formula & symmetry & system & method & remark & result \\
\hline
a-La$_2$O$_3$ & - & reaction La-O + H2 → La-H + H-O of one molecule with one La-O bond, one representative bond of length 2.31 Å between the attacked La (bound to 5 O) and the departing O (bound to 4 La, at 98°, 103° and 124° to the bond) & rev-vdW-DF2 on r2SCAN+rVV10 geometries & not checked against measurements; a learned potential made the glass; other bonds change too; the search is unsure in glasses with a metal & energy of the molecule beside the bond before it reacts (relative to the free gas and the empty glass) 0.63 eV \\
Ga_1 on Au(100) & - & - & r2SCAN+rVV10 & - & distance to the nearest Au atom (at its lowest site) 2.54 Å; height above the clean surface's outermost atom (at its lowest site) 1.36 Å; Bader charge (at its lowest site) 0.60 e; magnitude of its Hirshfeld spin moment (at its lowest site) 0.00 μB \\
cubic cobalt disilicide & No. 225 & cleavage through a sheet of Hf on Co sites in the (111) plane, fluorite (C1) structure, 2.05 Hf atoms/nm², i.e. 1 per 4 primitive cells of the cleavage plane, no net charge in the cell, fracture between atomic planes separated by 1.53 Å, both surfaces terminated by Si & DFT (r2SCAN) & - & rigid separation energy (at a rigid opening of 0.25 Å) 0.368 J/m²; rigid separation energy (at a rigid opening of 0.45 Å) 0.916 J/m²; rigid separation energy (at a rigid opening of 0.65 Å) 1.469 J/m²; rigid separation energy (at a rigid opening of 0.9 Å) 2.045 J/m²; rigid separation energy (at a rigid opening of 1.4 Å) 2.720 J/m²; rigid separation energy (at a rigid opening of 2.2 Å) 3.038 J/m² \\
otherwise H-covered Si(001)-2×1 & - & band of the Si-H stretch of SiH bonded to Ge and two Si (one mode per cell) at the reacting site after the step Ge2H6(g) → Ge2H5* + H* (at the two atoms of one dimer (bare Si and bare Ge)), 2.4 nm² cell & rev-vdW-DF2 & the product may have lower forms & mean length of the stretching bonds 1.506 Å \\
low quartz (silicon(IV) oxide) & - & $\mathrm{Mg_{Si}}$–$\mathrm{Sn_{Si}}$ center, charge -1, spin 1/2, about C1 symmetry, nucleus: Sn with 4 O at 1.90 to 1.93 Å, part of the defect, 1.93 Å from the atom with the most spin & PBEsol on HSE06 geometries & HSE06, which gave the structure, may spread the hole too far & net spin on the atom (in its Voronoi cell) -0.003 electrons \\
hydroxylated wz-ZnO(0001) (5.6 μ-OH nm⁻²) & - & surface O atom (bonded to H and Zn, and to Si of the adsorbate; donating an H bond to O; 0.6 Å above the adsorbate-free surface's top heavy atom) beside intact adsorbed SiF4, areal coverage of 0.92 per square nanometer & r2SCAN ΔSCF on r2SCAN+rVV10 geometries & its lab check passed, but had no case like this; the slab has an unscreened polarization field; a bond of the surface opens & final-state (screening) part of the O 1s shift (relative to the substrate's own line) 1.58 eV \\
HfO2 & Pca21 & F on O's site next to Si on Hf's site, charge 0, spin 1/2, on the O site with 3 Hf at a mean 2.10 Å, about C1 symmetry, nucleus: O with 1 Si at 1.70 Å and 2 Hf at 2.10 to 2.23 Å, 1.7 Å from the atom with the most spin & r2SCAN on HSE06 geometries & this charge is never the stable one; the electron may be partly the host's own & quadrupole coupling eQVzz/h of ¹⁷O -3.14 MHz; net spin on the atom (in its Voronoi cell) 0.038 electrons \\
As_Al near the Al$_2$O$_3$/In$_{0.5}$Ga$_{0.5}$As(001) heterointerface on the cation-terminated face & - & 2.1 Å into the amorphous Al2O3 from interface 1, the upper cation-terminated (001) face of In0.5Ga0.5As against Al2O3, at a site bonded to 6 O & hybrid DFT (HSE06) & one site in one model; one charge is only metastable; includes a wider rearrangement of the stack; not converged with the cell's size; this method missed its lab check; includes rebonding & vertical level above valence band of In0.5Ga0.5As (charge +1 to 0) 1.05 eV; relaxation energy after the vertical transition (charge +1 to 0) 2.00 eV; mass-weighted displacement ΔQ between the charge states (+1/0) 16.7 amu^½ Å \\
rhombohedral dibismuth triselenide & No. 166 & $\mathrm{O_{Se}}$ center, 6c Wyckoff site, 3-fold coordinated by bismuth at 2.85 Å on average, optimal growth conditions for incorporation, oxygen and selenium chemical potentials of -1.69 and 0 eV relative to the pure elements & r2SCAN+rVV10 with HSE06 band edges & not checked against measurements & formation energy with Fermi level at valence band top (charge +4) 1.88 eV \\
amorphous InGaZnO4 of low density (5.24 g/cm³) & - & O atom (neighbours Ga at 1.81 Å (which has 4 O), Zn at 2.01 Å (4 O), In at 2.08 Å (5 O)), defect-free, quenched sample 8, 1 eV broadening, energy scale calibrated to ZnO's measured peak & LAK with a full core hole on r2SCAN geometries & not checked against measurements; a learned potential made the glass & peak cross-section of the O K-edge absorption (1st of 3 peaks) 1.07 Mb; peak cross-section of the O K-edge absorption (2nd of 3 peaks) 0.67 Mb; peak cross-section of the O K-edge absorption (3rd of 3 peaks) 0.50 Mb \\
Ga3AlP4 & P-43m & interstitial Ta, an ordered alloy, in the growth that favours it most, with chemical potentials relative to the elements of -1 eV for Ta & r2SCAN with HSE06 band edges & a lower state may be missing; an unsure finite-size correction; not checked against measurements & formation energy with Fermi level at valence band top (charge +4) 2.84 eV; formation energy with Fermi level at valence band top (charge +3) 2.91 eV \\
amorphous oxide of In and Ga in the atomic ratio 1:5 & - & O atom (bonded to 2 In and 1 Ga; 2.80 Å from the defect) at an O vacancy (charge +2; the missing O was bonded to 2 In and 2 Ga; nearest metals Ga at 1.7 Å, Ga at 2.2 Å, In at 2.5 Å, In at 2.9 Å and Ga at 3.1 Å) & LAK on r2SCAN geometries & such values missed their lab check; a learned potential made the glass; includes a lasting rearrangement of the glass & quadrupole coupling C_Q of ¹⁷O 4.18 MHz \\